Calculated properties

r²SCAN gives the (110) surface of FeAlSi (I4mm) a surface energy of 1.29 J/m2.

r²SCAN gives Nb₂RuB₂ (P4/mnc) a magnetic moment of 0.00 μB/atom.

r2SCAN+rVV10 gives Ti₂TcIr(221) (Fm3̄m) a work function of 4.01 eV.

r2SCAN+rVV10, from the elastic constants gives Nb₄N₅ (I4/m) a longitudinal sound speed of a polycrystal of 8.51 km/s, a shear sound speed of a polycrystal of 4.89 km/s and a Debye temperature from the elastic constants of 716 K.

r²SCAN predicts that Pb₅Bi₂S₈ (P3̄m1) has a magnetic moment of 0.00 μB/atom.

r2SCAN+rVV10 gives HgCd₇Te₈ (F4̄3m) a formation energy of -0.47 eV/atom.

r2SCAN+rVV10 predicts that CaThSb2 (R-3m) has a density of 6.56 g/cm³, an energy above competing phases of -32 meV/atom and a cohesive energy of 4.74 eV/atom.

the study of a defect (r2SCAN+rVV10, against HSE06's band edges) predicts that Sn on As's site in zinc-blende InAs (F-43m) has a defect's formation energy in mid-gap, under the growth that favours it of 0.97 eV.

r2SCAN+rVV10 gives the (31-3) surface of AgCd2InS4 (Cm) a surface energy of 0.56 J/m2.

DD-r2SCANH predicts that α-beryllium sulfate has a calculated band gap of 12.07 eV.

r2SCAN+rVV10 gives GeICl3 (P21/m) a shear modulus of 3 GPa and a Young's modulus of 7 GPa.

r2SCAN+rVV10 gives LiBaYTe₃(010) (Cmcm) a surface energy of 0.60 J/m2.

r2SCAN+rVV10 gives Ga₂Te₂S (Imm2) a magnetic moment of 0.00 μB/atom.

When Nb (Im-3m) is measured, the mean surface energy is 2.1 J/m² (high temperature, near melting point). r2SCAN+rVV10 gives the (211) surface of Nb (Im-3m) a surface energy of 2.82 J/m2.

r2SCAN+rVV10 predicts that CuUF6 (R-3) has a calculated band gap of 0.16 eV.

r²SCAN predicts that LaNbN₂ (Pnma) has a density of 7.64 g/cm³, an energy above competing phases of 10 meV/atom, a cohesive energy of 6.43 eV/atom and a states at Fermi level of 0.30 per eV per atom.

r²SCAN gives Y₂Si (Pnma) a magnetic moment of 0.61 μB/atom.

HSEsol gives La₂SbH₃ (C2/m) a calculated least direct gap of 1.22 eV, a density of 6.14 g/cm³ and an energy above competing phases of 5 meV/atom.

r²SCAN gives Hf₅TaGe₄(121) (P4/m) a surface energy of 1.89 J/m2.

r²SCAN predicts that Pr₃BiO₆(111) (Ia3̄) has an adsorption energy of whole H2 in r2SCAN of -0.10 eV.

r2SCAN+rVV10 predicts that PtIn17Se27 (R3) has a bulk modulus of 31 GPa.

GW (G₀W₀@r2SCAN) gives rhombohedral samarium oxyfluoride (start: r²SCAN) (remark: 4f levels left out) a calculated band gap of 7.20 eV.

r2SCAN+rVV10 gives B1 gallium nitride a magnetic moment of 0.00 μB/atom.

r²SCAN predicts that Ni₄Si₅ (P6₃/mmc) (nonmagnetic calculation) has a density of 5.44 g/cm³, a cohesive energy of 5.02 eV/atom and a states at Fermi level of 0.314 per eV per atom.